Q: What does r²SCAN+rVV10 give for amorphous SiC:H (19 at.% Si, 42 at.% C and 39 at.% H, 1.984 g/cm3) (remark: a learned potential made the glass)?
A: The amorphous limit of thermal conductivity (Cahill–Pohl) at room temperature is 1.6 W/(m K), the Cahill-Pohl minimum thermal conductivity at high temperature is 2.3 W/(m K), the compressional wave velocity is 8.09 km s⁻¹ and the transverse sound speed cT is 4.79 km s⁻¹.

Task: estimate the r2SCAN result for amorphous Al–Si–Ba–O (28.2 at.% Al, 8.5 at.% Si, 1.9 at.% Ba and 61.3 at.% O) (remark: a learned potential made the glass).
Answer: static dielectric constant 7.807

Q: What does r²SCAN+rVV10 give for amorphous SiB2C17 (3.046 g/cm3) (remark: a learned potential made the glass)?
A: The harmonic lattice specific heat CV at 100 K is 0.0770 J g⁻¹ K⁻¹, the harmonic lattice specific heat CV at 150 K is 0.203 J g⁻¹ K⁻¹, the harmonic lattice specific heat CV at 200 K is 0.365 J g⁻¹ K⁻¹, the harmonic lattice specific heat CV at 250 K is 0.540 J g⁻¹ K⁻¹, the harmonic lattice specific heat CV at room temperature is 0.711 J g⁻¹ K⁻¹ and the harmonic lattice specific heat CV at 400 K is 1.01 J g⁻¹ K⁻¹.

Task: estimate the r²SCAN+rVV10 result for amorphous Si69Ca31 oxynitride with 45% N (remark: a learned potential made the glass).
Answer: mean Born charge of Ca 2.40 e, mean Born charge of N -2.26 e, mean Born charge of O -1.95 e and mean Born charge of Si 3.10 e